First-principles data

r²SCAN+rVV10 on rescaled r²SCAN geometries predicts that the bound P–vacancy pair, with the vacancy on the Si site, in iridium monosilicide (space group Pnma, #62) (P coordination: 6 Ir + 2 Si) (remark: not checked against measurements; the lowest interstitial has a host atom off its site, which may take a high barrier to reach; in the undisturbed crystal it would dissolve less, bind to vacancies more strongly and perhaps move faster) has a ZPE-uncorrected E_bind(P_i–vacancy) with attraction taken as positive of 5.33 eV and an E_b(P–vacancy) for interstitial P (positive = bound, incl. r²SCAN ZPE) of 5.33 eV.
r2SCAN meta-GGA predicts that P trapped at a vacancy of Mo in Mo3Si (space group Pm-3n) (P next to 6 Mo and 3 Si) (remark: not checked against measurements) has a ZPE-uncorrected E_bind(P_i–vacancy) with attraction taken as positive of 6.27 eV and a ZPE-corrected binding energy of interstitial phosphorus to the vacancy (positive for attraction) of 6.30 eV.
RPBE on rescaled r²SCAN geometries gives the bound P–vacancy pair, with the vacancy on the Si site, in molybdenum disilicide (space group I4/mmm, #139) (P coordination: 5 Mo + 9 Si) (remark: not checked against measurements) a ZPE-uncorrected E_bind(P_i–vacancy) with attraction taken as positive of 7.18 eV and an E_b(P–vacancy) for interstitial P (positive = bound, incl. r²SCAN ZPE) of 7.20 eV.